Simulation summary

* Cu4K2O3 (I-4m2, no. 119): HSEsol net magnetization 0.00 Bohr magnetons per atom
* low-temperature 2H-BaMnO3: HSE06 net magnetization 0.00 Bohr magnetons per atom
* CaSc2O4 (Fd-3m): r2SCAN net magnetization 0.00 Bohr magnetons per atom
* CaMgS4Sn2 (R3m, no. 160): r²SCAN+rVV10 net magnetization 0.00 Bohr magnetons per atom
* Au4GaPt2 (P4/mmm, no. 123): r2SCAN net magnetization 0.00 Bohr magnetons per atom
* AcTe3 (Cmcm, no. 63): r²SCAN+rVV10 net magnetization 0.00 Bohr magnetons per atom
* AsCa2HgP (Cmc21, no. 36): r²SCAN+rVV10 net magnetization 0.00 Bohr magnetons per atom
* Co3GeSi5 (P3m1, no. 156): PBEsol net magnetization 0.00 Bohr magnetons per atom